First-principles data

compound	space group	system	method	remark	result
rock-salt ScBi	-	-	DFT-PBE	-	mean density of states in a window of roughly ±0.2 eV centred on E<sub>F</sub> 0.199 states/eV per atom; mean carrier speed at the Fermi energy 6.046 10⁵ m/s
TaTiN2	P-6	on the lattice of TaVN2	DFT-PBE	-	average nearest-neighbour interatomic distance 2.045 Å; mean bond length between the Ti site and its 6 nearest neighbours 2.092 Å
Sb<sub>2</sub>PCl	No. 156	-	DFT-PBEsol	-	cell volume per atom 24.7 Å³/atom
In<sub>2</sub>GaAlAs<sub>4</sub>	No. 111	lattice parameters set to In<sub>2</sub>GaAlSb<sub>4</sub> values	DFT-PBE	doubtful	G<sub>H</sub> 20.84 GPa; polycrystalline Young's modulus (Hill) 42.48 GPa; stiffness matrix element C11 37.45 GPa; stiffness matrix element C12 4.64 GPa; stiffness matrix element C13 1.84 GPa; stiffness matrix element C33 41.02 GPa
Ba<sub>2</sub>HfPbO<sub>6</sub>	No. 123	uniaxial [100] strain of +4.5%	SevenNet-l3i5 (machine-learned potential)	-	elastic strain energy 18.51 meV atom⁻¹; longitudinal stress in uniaxial tension (+) or compression (−) 8.004 GPa
Ba<sub>2</sub>RuNbO<sub>6</sub>	No. 123	(001) biaxial strain, ε = +3%	DFT-r2SCAN	-	mean density of states in a window of roughly ±0.2 eV centred on E<sub>F</sub> 0.246 states/eV per atom; spin polarisation near the Fermi level -67.24 %; largest atomic spin magnetic moment 1.045 μ_B
Hf<sub>5</sub>N<sub>5</sub>O<sub>2</sub>	No. 12	uniaxial [010] strain of -1%	DFT-r2SCAN	-	calculated energy band gap 0.00 eV
PbZnSSe	P4/mmm	at 4 GPa	DFT-PBEsol	-	cell volume per atom 21.1 Å³/atom
fluorite-type CoSi<sub>2</sub>	No. 225	-	DFT-r2SCAN	-	mean density of states in a window of roughly ±0.2 eV centred on E<sub>F</sub> 0.319 states/eV per atom; mean carrier speed at the Fermi energy 7.968 10⁵ m/s
SrCaTi<sub>2</sub>O<sub>6</sub>	No. 123	-	DFT-PBE	-	m<sub>e</sub>* 0.57 m_0
SiGe	No. 160	(0001) biaxial strain, ε = +0.8%	DFT-PBE	-	calculated E<sub>g</sub> (direct) 0.509 eV
Sn<sub>4</sub>SSe<sub>3</sub>	No. 6	uniaxial [001] strain of -1%	DFT-PBE	-	m<sub>e</sub>* 0.18 m_0